DFT results

sulvanite-type Cu₃TaS₄ was studied in r2SCAN+rVV10, where its mean atomic volume equals 20.2 Å³/atom.
Within DFT (r2SCAN), Na₂GeSeCl₂ in Pmn2₁ is found to have an ε_elec from r2SCAN of 8.37.
Within DFT-PBE, ThPtBi in F-43m is found to have a calculated density of 12.62 g/cm^3, an energy relative to the most stable decomposition products of 122 meV per atom, a cohesive energy of the solid of 5.62 eV atom⁻¹ and a density of states at the Fermi level of 1.15 per eV per atom.
Within r2SCAN+rVV10, P3NS3 in R3 is found to have a mean atomic volume of 20.4 Å³/atom.